Computed values

According to HSE06 with spin–orbit coupling, hole carriers in rhombohedral ordered MgTe$_{0.75}$Se$_{0.25}$ (space group R3m, rhombohedral) has a (PF/τ)_max (300 K, abs(S) ≥ 100 μV/K) of 3.2 ×10¹⁰ W/(m K² s) and a (PF/τ)_max (600 K, abs(S) ≥ 100 μV/K) of 13 ×10¹⁰ W/(m K² s).
At the HSE06 with spin–orbit coupling level, electron carriers in rhombohedral TaSr$_3$LiO$_6$ (space group R$\bar{3}$c, rhombohedral) shows a maximum S²σ/τ at room temperature of 17 ×10¹⁰ W/(m K² s), a maximum S²σ/τ at 600 K of 30 ×10¹⁰ W/(m K² s) and a maximum S²σ/τ at 900 K of 34 ×10¹⁰ W/(m K² s).
At the HSE06 with spin–orbit coupling level, hole carriers in triclinic Cd(C$_4$H$_3$N$_2$Cl)$_2$(SCN)$_2$ (space group P$\bar{1}$, triclinic) (remark: The holes are so heavy that they may hop rather than move in bands, which the calculation assumes) shows a maximum S²σ/τ at room temperature of 8.3 ×10¹⁰ W/(m K² s), a maximum S²σ/τ at 600 K of 6.8 ×10¹⁰ W/(m K² s) and a maximum S²σ/τ at 900 K of 5.9 ×10¹⁰ W/(m K² s).
According to r2SCAN with spin–orbit coupling, holes in CaMgTe2 (space group R-3m) has a maximum S²σ/τ at room temperature of 5.7 ×10¹⁰ W/(m K² s), a maximum S²σ/τ at 600 K of 16 ×10¹⁰ W/(m K² s) and a maximum S²σ/τ at 900 K of 28 ×10¹⁰ W/(m K² s).